DFT results

- NbTaGe₂As₆ in C2/m, No. 12: PET-MAD, harmonic, on a structure that the potential relaxed and DFT didn't lowest zone-center optical phonon frequency (MLIP, imaginary shown as negative) 10 cm⁻¹, highest Γ-point phonon frequency without LO-TO splitting (machine-learning potential) 308 cm⁻¹, phonon ω_min over cell-doubling q (ML potential, < 0 if imaginary) -3 cm⁻¹, maximum phonon frequency (machine-learning potential) 309 cm⁻¹
- VHf₂N₄ in P6₃/mmc, No. 194: PET-OMat, harmonic, on a structure that the potential relaxed and DFT didn't lowest zone-center optical phonon frequency (MLIP, imaginary shown as negative) 50 cm⁻¹, highest Γ-point phonon frequency without LO-TO splitting (machine-learning potential) 704 cm⁻¹, phonon ω_min over cell-doubling q (ML potential, < 0 if imaginary) 30 cm⁻¹, imaginary soft-mode frequency from an ML potential (most negative value, 0 if none) 0 cm⁻¹, maximum phonon frequency (machine-learning potential) 704 cm⁻¹, average phonon frequency from a machine-learning interatomic potential 354 cm⁻¹
- SnNb2O5 in Pc: PET-MAD, harmonic, on a structure that the potential relaxed and DFT didn't lowest zone-center optical phonon frequency (MLIP, imaginary shown as negative) -27 cm⁻¹, highest Γ-point phonon frequency without LO-TO splitting (machine-learning potential) 880 cm⁻¹, phonon ω_min over cell-doubling q (ML potential, < 0 if imaginary) -27 cm⁻¹, imaginary soft-mode frequency from an ML potential (most negative value, 0 if none) -27 cm⁻¹, maximum phonon frequency (machine-learning potential) 901 cm⁻¹
- Ga₂ZnAs₂ in P3m1, No. 156: PET-MAD, harmonic, on a structure that the potential relaxed and DFT didn't lowest zone-center optical phonon frequency (MLIP, imaginary shown as negative) 6 cm⁻¹, highest Γ-point phonon frequency without LO-TO splitting (machine-learning potential) 275 cm⁻¹, phonon ω_min over cell-doubling q (ML potential, < 0 if imaginary) -43 cm⁻¹, imaginary soft-mode frequency from an ML potential (most negative value, 0 if none) -43 cm⁻¹, maximum phonon frequency (machine-learning potential) 283 cm⁻¹
- Sr₂GeO₃ in P2₁/c, No. 14: PET-MAD, harmonic, on a structure that the potential relaxed and DFT didn't lowest zone-center optical phonon frequency (MLIP, imaginary shown as negative) 50 cm⁻¹, highest Γ-point phonon frequency without LO-TO splitting (machine-learning potential) 653 cm⁻¹, phonon ω_min over cell-doubling q (ML potential, < 0 if imaginary) 39 cm⁻¹, imaginary soft-mode frequency from an ML potential (most negative value, 0 if none) 0 cm⁻¹, maximum phonon frequency (machine-learning potential) 656 cm⁻¹, average phonon frequency from a machine-learning interatomic potential 262 cm⁻¹
- GaY₂LaO₆ in Cmc2₁, No. 36: PET-MAD, harmonic, on a structure that the potential relaxed and DFT didn't lowest zone-center optical phonon frequency (MLIP, imaginary shown as negative) 70 cm⁻¹, highest Γ-point phonon frequency without LO-TO splitting (machine-learning potential) 654 cm⁻¹, phonon ω_min over cell-doubling q (ML potential, < 0 if imaginary) 45 cm⁻¹, imaginary soft-mode frequency from an ML potential (most negative value, 0 if none) 0 cm⁻¹, maximum phonon frequency (machine-learning potential) 662 cm⁻¹, average phonon frequency from a machine-learning interatomic potential 313 cm⁻¹
- Sr3Al5P in Pmmn: PET-MAD, harmonic, on a structure that the potential relaxed and DFT didn't lowest zone-center optical phonon frequency (MLIP, imaginary shown as negative) 20 cm⁻¹, highest Γ-point phonon frequency without LO-TO splitting (machine-learning potential) 375 cm⁻¹, phonon ω_min over cell-doubling q (ML potential, < 0 if imaginary) 9 cm⁻¹, imaginary soft-mode frequency from an ML potential (most negative value, 0 if none) 0 cm⁻¹, maximum phonon frequency (machine-learning potential) 380 cm⁻¹, average phonon frequency from a machine-learning interatomic potential 185 cm⁻¹
- La₂Ca₃N₄ in C2/m, No. 12: PET-OMat, harmonic, on a structure that the potential relaxed and DFT didn't lowest zone-center optical phonon frequency (MLIP, imaginary shown as negative) 87 cm⁻¹, highest Γ-point phonon frequency without LO-TO splitting (machine-learning potential) 494 cm⁻¹, phonon ω_min over cell-doubling q (ML potential, < 0 if imaginary) 46 cm⁻¹, imaginary soft-mode frequency from an ML potential (most negative value, 0 if none) 0 cm⁻¹, maximum phonon frequency (machine-learning potential) 547 cm⁻¹, average phonon frequency from a machine-learning interatomic potential 237 cm⁻¹
- Ge₂Te in Cmcm, No. 63: PET-MAD, harmonic, on a structure that the potential relaxed and DFT didn't lowest zone-center optical phonon frequency (MLIP, imaginary shown as negative) 39 cm⁻¹, highest Γ-point phonon frequency without LO-TO splitting (machine-learning potential) 278 cm⁻¹, phonon ω_min over cell-doubling q (ML potential, < 0 if imaginary) 14 cm⁻¹, imaginary soft-mode frequency from an ML potential (most negative value, 0 if none) 0 cm⁻¹, maximum phonon frequency (machine-learning potential) 278 cm⁻¹, average phonon frequency from a machine-learning interatomic potential 150 cm⁻¹
- IrY₂O₅ in C2/m, No. 12: PET-OMat, harmonic, on a structure that the potential relaxed and DFT didn't lowest zone-center optical phonon frequency (MLIP, imaginary shown as negative) 104 cm⁻¹, highest Γ-point phonon frequency without LO-TO splitting (machine-learning potential) 683 cm⁻¹, phonon ω_min over cell-doubling q (ML potential, < 0 if imaginary) 45 cm⁻¹, imaginary soft-mode frequency from an ML potential (most negative value, 0 if none) 0 cm⁻¹, maximum phonon frequency (machine-learning potential) 683 cm⁻¹, average phonon frequency from a machine-learning interatomic potential 331 cm⁻¹
- SnYSrSb₃ in P-3m1, No. 164: PET-MAD, harmonic, on a structure that the potential relaxed and DFT didn't lowest zone-center optical phonon frequency (MLIP, imaginary shown as negative) 16 cm⁻¹, highest Γ-point phonon frequency without LO-TO splitting (machine-learning potential) 175 cm⁻¹, phonon ω_min over cell-doubling q (ML potential, < 0 if imaginary) 8 cm⁻¹, imaginary soft-mode frequency from an ML potential (most negative value, 0 if none) 0 cm⁻¹, maximum phonon frequency (machine-learning potential) 175 cm⁻¹, average phonon frequency from a machine-learning interatomic potential 106 cm⁻¹
- AlMoYC in C2/c, No. 15: PET-MAD, harmonic, on a structure that the potential relaxed and DFT didn't lowest zone-center optical phonon frequency (MLIP, imaginary shown as negative) 124 cm⁻¹, highest Γ-point phonon frequency without LO-TO splitting (machine-learning potential) 556 cm⁻¹, phonon ω_min over cell-doubling q (ML potential, < 0 if imaginary) 45 cm⁻¹, imaginary soft-mode frequency from an ML potential (most negative value, 0 if none) 0 cm⁻¹, maximum phonon frequency (machine-learning potential) 557 cm⁻¹, average phonon frequency from a machine-learning interatomic potential 260 cm⁻¹
- NiZnSrO₃ in Pmc2₁, No. 26: PET-OMat, harmonic, on a structure that the potential relaxed and DFT didn't lowest zone-center optical phonon frequency (MLIP, imaginary shown as negative) 18 cm⁻¹, highest Γ-point phonon frequency without LO-TO splitting (machine-learning potential) 606 cm⁻¹, phonon ω_min over cell-doubling q (ML potential, < 0 if imaginary) 9 cm⁻¹, imaginary soft-mode frequency from an ML potential (most negative value, 0 if none) 0 cm⁻¹, maximum phonon frequency (machine-learning potential) 606 cm⁻¹, average phonon frequency from a machine-learning interatomic potential 263 cm⁻¹
- SrW5Ge3 in Pmm2: PET-MAD, harmonic, on a structure that the potential relaxed and DFT didn't lowest zone-center optical phonon frequency (MLIP, imaginary shown as negative) -42 cm⁻¹, highest Γ-point phonon frequency without LO-TO splitting (machine-learning potential) 266 cm⁻¹, phonon ω_min over cell-doubling q (ML potential, < 0 if imaginary) -42 cm⁻¹, imaginary soft-mode frequency from an ML potential (most negative value, 0 if none) -42 cm⁻¹, maximum phonon frequency (machine-learning potential) 277 cm⁻¹
- BiAuO₅S in P2₁/c, No. 14: PET-MAD, harmonic, on a structure that the potential relaxed and DFT didn't lowest zone-center optical phonon frequency (MLIP, imaginary shown as negative) 31 cm⁻¹, highest Γ-point phonon frequency without LO-TO splitting (machine-learning potential) 1161 cm⁻¹, phonon ω_min over cell-doubling q (ML potential, < 0 if imaginary) 18 cm⁻¹, imaginary soft-mode frequency from an ML potential (most negative value, 0 if none) 0 cm⁻¹, maximum phonon frequency (machine-learning potential) 1212 cm⁻¹, average phonon frequency from a machine-learning interatomic potential 396 cm⁻¹
- Cu4MoO5 in Cm: PET-MAD, harmonic, on a structure that the potential relaxed and DFT didn't lowest zone-center optical phonon frequency (MLIP, imaginary shown as negative) 67 cm⁻¹, highest Γ-point phonon frequency without LO-TO splitting (machine-learning potential) 835 cm⁻¹, phonon ω_min over cell-doubling q (ML potential, < 0 if imaginary) 23 cm⁻¹, imaginary soft-mode frequency from an ML potential (most negative value, 0 if none) 0 cm⁻¹, maximum phonon frequency (machine-learning potential) 988 cm⁻¹, average phonon frequency from a machine-learning interatomic potential 326 cm⁻¹
- ZrNb2O5 in R-3: PET-OMat, harmonic, on a structure that the potential relaxed and DFT didn't lowest zone-center optical phonon frequency (MLIP, imaginary shown as negative) 58 cm⁻¹, highest Γ-point phonon frequency without LO-TO splitting (machine-learning potential) 788 cm⁻¹, phonon ω_min over cell-doubling q (ML potential, < 0 if imaginary) 32 cm⁻¹, imaginary soft-mode frequency from an ML potential (most negative value, 0 if none) 0 cm⁻¹, maximum phonon frequency (machine-learning potential) 788 cm⁻¹, average phonon frequency from a machine-learning interatomic potential 345 cm⁻¹
- CuPdTe3 in P-3m1: PET-MAD, harmonic, on a structure that the potential relaxed and DFT didn't lowest zone-center optical phonon frequency (MLIP, imaginary shown as negative) 16 cm⁻¹, highest Γ-point phonon frequency without LO-TO splitting (machine-learning potential) 201 cm⁻¹, phonon ω_min over cell-doubling q (ML potential, < 0 if imaginary) 9 cm⁻¹, imaginary soft-mode frequency from an ML potential (most negative value, 0 if none) 0 cm⁻¹, maximum phonon frequency (machine-learning potential) 201 cm⁻¹, average phonon frequency from a machine-learning interatomic potential 118 cm⁻¹
- Rh2RuTe6 in C2/m: PET-MAD, harmonic, on a structure that the potential relaxed and DFT didn't lowest zone-center optical phonon frequency (MLIP, imaginary shown as negative) 10 cm⁻¹, highest Γ-point phonon frequency without LO-TO splitting (machine-learning potential) 227 cm⁻¹, phonon ω_min over cell-doubling q (ML potential, < 0 if imaginary) 5 cm⁻¹, imaginary soft-mode frequency from an ML potential (most negative value, 0 if none) 0 cm⁻¹, maximum phonon frequency (machine-learning potential) 227 cm⁻¹, average phonon frequency from a machine-learning interatomic potential 141 cm⁻¹
- GaS2 in Ima2: PET-MAD, harmonic, on a structure that the potential relaxed and DFT didn't lowest zone-center optical phonon frequency (MLIP, imaginary shown as negative) 14 cm⁻¹, highest Γ-point phonon frequency without LO-TO splitting (machine-learning potential) 479 cm⁻¹, phonon ω_min over cell-doubling q (ML potential, < 0 if imaginary) -11 cm⁻¹, maximum phonon frequency (machine-learning potential) 479 cm⁻¹
- Zn2ZrTiTe6 in Pm: PET-MAD, harmonic, on a structure that the potential relaxed and DFT didn't lowest zone-center optical phonon frequency (MLIP, imaginary shown as negative) 7 cm⁻¹, highest Γ-point phonon frequency without LO-TO splitting (machine-learning potential) 253 cm⁻¹, phonon ω_min over cell-doubling q (ML potential, < 0 if imaginary) 3 cm⁻¹, imaginary soft-mode frequency from an ML potential (most negative value, 0 if none) 0 cm⁻¹, maximum phonon frequency (machine-learning potential) 258 cm⁻¹, average phonon frequency from a machine-learning interatomic potential 120 cm⁻¹
- Sc₂Mg₂Te₅ in Cm, No. 8: PET-MAD, harmonic, on a structure that the potential relaxed and DFT didn't lowest zone-center optical phonon frequency (MLIP, imaginary shown as negative) 17 cm⁻¹, highest Γ-point phonon frequency without LO-TO splitting (machine-learning potential) 287 cm⁻¹, phonon ω_min over cell-doubling q (ML potential, < 0 if imaginary) 9 cm⁻¹, imaginary soft-mode frequency from an ML potential (most negative value, 0 if none) 0 cm⁻¹, maximum phonon frequency (machine-learning potential) 287 cm⁻¹, average phonon frequency from a machine-learning interatomic potential 135 cm⁻¹
- HfGeF₈ in Cccm, No. 66: PET-MAD, harmonic, on a structure that the potential relaxed and DFT didn't lowest zone-center optical phonon frequency (MLIP, imaginary shown as negative) 43 cm⁻¹, highest Γ-point phonon frequency without LO-TO splitting (machine-learning potential) 790 cm⁻¹, phonon ω_min over cell-doubling q (ML potential, < 0 if imaginary) 31 cm⁻¹, imaginary soft-mode frequency from an ML potential (most negative value, 0 if none) 0 cm⁻¹, maximum phonon frequency (machine-learning potential) 799 cm⁻¹, average phonon frequency from a machine-learning interatomic potential 321 cm⁻¹
- Cu₃YO₆ in P6₃mc, No. 186: PET-MAD, harmonic, on a structure that the potential relaxed and DFT didn't lowest zone-center optical phonon frequency (MLIP, imaginary shown as negative) 91 cm⁻¹, highest Γ-point phonon frequency without LO-TO splitting (machine-learning potential) 687 cm⁻¹, phonon ω_min over cell-doubling q (ML potential, < 0 if imaginary) 61 cm⁻¹, imaginary soft-mode frequency from an ML potential (most negative value, 0 if none) 0 cm⁻¹, maximum phonon frequency (machine-learning potential) 696 cm⁻¹, average phonon frequency from a machine-learning interatomic potential 369 cm⁻¹
- In₂PdSe₄ in P4/mcc, No. 124: PET-MAD, harmonic, on a structure that the potential relaxed and DFT didn't lowest zone-center optical phonon frequency (MLIP, imaginary shown as negative) 35 cm⁻¹, highest Γ-point phonon frequency without LO-TO splitting (machine-learning potential) 235 cm⁻¹, phonon ω_min over cell-doubling q (ML potential, < 0 if imaginary) 27 cm⁻¹, imaginary soft-mode frequency from an ML potential (most negative value, 0 if none) 0 cm⁻¹, maximum phonon frequency (machine-learning potential) 235 cm⁻¹, average phonon frequency from a machine-learning interatomic potential 134 cm⁻¹
- Rh₂GeS₅ in P2/m, No. 10: PET-MAD, harmonic, on a structure that the potential relaxed and DFT didn't lowest zone-center optical phonon frequency (MLIP, imaginary shown as negative) 59 cm⁻¹, highest Γ-point phonon frequency without LO-TO splitting (machine-learning potential) 438 cm⁻¹, phonon ω_min over cell-doubling q (ML potential, < 0 if imaginary) -9 cm⁻¹, maximum phonon frequency (machine-learning potential) 442 cm⁻¹
- Ti2SnO6 in P21/c: PET-MAD, harmonic, on a structure that the potential relaxed and DFT didn't lowest zone-center optical phonon frequency (MLIP, imaginary shown as negative) 44 cm⁻¹, highest Γ-point phonon frequency without LO-TO splitting (machine-learning potential) 814 cm⁻¹, phonon ω_min over cell-doubling q (ML potential, < 0 if imaginary) 20 cm⁻¹, imaginary soft-mode frequency from an ML potential (most negative value, 0 if none) 0 cm⁻¹, maximum phonon frequency (machine-learning potential) 839 cm⁻¹, average phonon frequency from a machine-learning interatomic potential 380 cm⁻¹
- In₂SiO₅ in C2/c, No. 15: PET-MAD, harmonic, on a structure that the potential relaxed and DFT didn't lowest zone-center optical phonon frequency (MLIP, imaginary shown as negative) 83 cm⁻¹, highest Γ-point phonon frequency without LO-TO splitting (machine-learning potential) 991 cm⁻¹, phonon ω_min over cell-doubling q (ML potential, < 0 if imaginary) 57 cm⁻¹, imaginary soft-mode frequency from an ML potential (most negative value, 0 if none) 0 cm⁻¹, maximum phonon frequency (machine-learning potential) 1009 cm⁻¹, average phonon frequency from a machine-learning interatomic potential 411 cm⁻¹
- TaAu₂F₃ in P2₁/m, No. 11: PET-MAD, harmonic, on a structure that the potential relaxed and DFT didn't lowest zone-center optical phonon frequency (MLIP, imaginary shown as negative) 1 cm⁻¹, highest Γ-point phonon frequency without LO-TO splitting (machine-learning potential) 744 cm⁻¹, phonon ω_min over cell-doubling q (ML potential, < 0 if imaginary) -15 cm⁻¹, imaginary soft-mode frequency from an ML potential (most negative value, 0 if none) -15 cm⁻¹, maximum phonon frequency (machine-learning potential) 744 cm⁻¹
- AuInMoS4 in P2: PET-MAD, harmonic, on a structure that the potential relaxed and DFT didn't lowest zone-center optical phonon frequency (MLIP, imaginary shown as negative) 4 cm⁻¹, highest Γ-point phonon frequency without LO-TO splitting (machine-learning potential) 444 cm⁻¹, phonon ω_min over cell-doubling q (ML potential, < 0 if imaginary) 2 cm⁻¹, imaginary soft-mode frequency from an ML potential (most negative value, 0 if none) 0 cm⁻¹, maximum phonon frequency (machine-learning potential) 444 cm⁻¹, average phonon frequency from a machine-learning interatomic potential 216 cm⁻¹
- VCuSi in P4/nmm: PET-MAD, harmonic, on a structure that the potential relaxed and DFT didn't lowest zone-center optical phonon frequency (MLIP, imaginary shown as negative) 155 cm⁻¹, highest Γ-point phonon frequency without LO-TO splitting (machine-learning potential) 413 cm⁻¹, phonon ω_min over cell-doubling q (ML potential, < 0 if imaginary) 65 cm⁻¹, imaginary soft-mode frequency from an ML potential (most negative value, 0 if none) 0 cm⁻¹, maximum phonon frequency (machine-learning potential) 437 cm⁻¹, average phonon frequency from a machine-learning interatomic potential 252 cm⁻¹
- ordered In₀.₅Ga₁.₅S₃ in Pnma, No. 62: PET-MAD, harmonic, on a structure that the potential relaxed and DFT didn't lowest zone-center optical phonon frequency (MLIP, imaginary shown as negative) -32 cm⁻¹, highest Γ-point phonon frequency without LO-TO splitting (machine-learning potential) 423 cm⁻¹, phonon ω_min over cell-doubling q (ML potential, < 0 if imaginary) -32 cm⁻¹, imaginary soft-mode frequency from an ML potential (most negative value, 0 if none) -32 cm⁻¹, maximum phonon frequency (machine-learning potential) 423 cm⁻¹